TaFe [Pm-3m]
functional: PBEsol
atomic orbital magnetic moment (most magnetic element): 0.039 Bohr magnetons

SrSiV2O8 [P-3]
functional: BEEF-vdW
remark: doubtful
m_e*: 3.93 mₑ

La₄SnSe₃ [I4/mmm, #139]
functional: r2SCAN
heat of formation: -1.95 eV atom⁻¹

SnGeSi₈ [P1, #1], neutral silicon self-interstitial (Siᵢ), 30-atom supercell, referenced to the pure elements
functional: MACE-MPA-0 (machine-learned potential)
energy of formation: 2.49 eV

GdRu₂B₂ [Fddd, #70], (010) face, 6.7 Å slab
functional: HSE06
remark: doubtful: it includes the strain energy of another functional's geometry
surface formation energy: 2.21 J/m2

MgCu2Zn4 [R-3m], (0001) surface, 6.2 Å film
functional: HSE06
remark: doubtful: it includes the strain energy of another functional's geometry
surface formation energy: 1.08 J/m2

MgLaCuZn [F4̄3m, #216]
functional: HSE06
calculated E_g: 0.00 eV

Y₃N₂ [R3̄m, #166], neutral yttrium monovacancy (VY) (3-fold site), supercell size: 35 atoms, chemical potential limit: N-rich
functional: HSE06
remark: doubtful: it includes the strain energy of another functional's geometry
energy of formation: 0.09 eV

Sc₇Si₂Te₂ [Imm2, #44], tellurium-site phosphorus (PTe) (7-fold site), sublattice concentration 1/6
functional: HSE06
near-Fermi-level density of states (DOS, window half-width ≈ 0.4 eV): 0.609 states/eV per atom

beta1-Cu3Al [Fm-3m], Pd substituting for Al, 12.5% Pd
functional: r2SCAN
a: 5.789 Å
average bond length at the dopant site (8 nearest neighbors): 2.544 Å
relative change in volume per atom: 0.372 %

Sc3CoIn [P63/mmc], (10-10) surface, 5.9 Å film
functional: r2SCAN
calculated E_g: 0.00 eV

V5S4 [I4/m]
functional: HSE06
near-Fermi-level density of states (DOS, window half-width ≈ 0.4 eV): 0.384 states/eV per atom